1. hydroxylated α-cristobalite SiO2(101) (single silanols, 4.9 OH/nm²), reaction Zn-O-H* + Zr(NMe2)4 → Zn-O-Zr(NMe2)3* + HNMe2 (next cycle's ligand exchange; following O-H* + ZnMe2 → O-ZnMe* + CH4 and then O-ZnMe* + H2O → O-Zn(OH)* + CH4; the grafted Zn is bonded to one O and one OH of the surface), periodic cell with a 1.63 nm² cross section: rev-vdW-DF2//r²SCAN+rVV10 (remark: r2SCAN+rVV10 missed its lab check on barriers; a barrierless path may exist) activation energy from the adsorbed state 0.23 eV, E_TS relative to the separated reactants -1.46 eV, reverse activation energy relative to the adsorbed products 1.18 eV, overall barrier E_b (biggest climb from any state to a downstream state, up to and including desorption) 1.21 eV